Simulation summary

Q: What does PBE+U give for VNa$_2$KO$_3$ (No. 62)?
A: The total magnetic moment per atom is 0.00 Bohr magnetons per atom.

Task: estimate the PBE+U result for AgEu$_2$Ge$_3$ (No. 70).
Answer: total magnetic moment per atom 2.37 Bohr magnetons per atom

Q: What does WC give for a sheet of NiO?
A: The total magnetic moment per atom is 0.59 Bohr magnetons per atom.

Task: estimate the DFT (PBE) result for Co2Ni2SiGe (P3m1).
Answer: total magnetic moment per atom 0.00 Bohr magnetons per atom

Q: What does DFT (PBEsol) give for LaYCr2O6 (R3) (+2% uniaxial strain along [0001])?
A: The total magnetic moment per atom is 0.00 Bohr magnetons per atom.

Task: estimate the r2SCAN meta-GGA result for VTl$_2$CS (No. 187).
Answer: total magnetic moment per atom 0.20 Bohr magnetons per atom

Task: estimate the DFT (PBEsol) result for Ni$_2$Pt$_3$CoFe$_2$ (No. 25) (remark: doubtful).
Answer: total magnetic moment per atom 1.25 Bohr magnetons per atom

Task: estimate the r2SCAN meta-GGA result for V$_2$CdAs$_2$O$_{10}$ (No. 43).
Answer: total magnetic moment per atom 0.13 Bohr magnetons per atom

Q: What does DFT (PBEsol) give for Ni$_3$Pd$_3$CoMn (No. 115) ((001) plane strained biaxially by +1%)?
A: The total magnetic moment per atom is 1.05 Bohr magnetons per atom.

Q: What does DFT (PBEsol) give for CrCaF$_4$ (No. 140) (AFM, alternating (101) planes)?
A: The total magnetic moment per atom is 0.00 Bohr magnetons per atom.

Q: What does DFT (PBE) give for SnNi$_2$Au (No. 225) (in the PdNi$_2$Sn lattice)?
A: The total magnetic moment per atom is 0.00 Bohr magnetons per atom.

Q: What does DFT (PBE) give for Ir$_5$FeSc$_2$B$_2$ (No. 127)?
A: The total magnetic moment per atom is 0.43 Bohr magnetons per atom.